Q: What does HSE06+D3(BJ) give for a 2D sheet of PdZrMoSe₆ (Cm) (layer count 1)?
A: The theoretical band gap is 0.00 eV.

Q: What does PBEsol give for the Va_S⁰ defect in barium sulphide (R3̄m) ((111)-oriented, in-plane biaxial strain of +0.8%, supercell size 32 atoms)?
A: The mean outward shift of the defect site's first shell of neighbours is 0.078 Å and the largest shift of a host atom is 0.078 Å.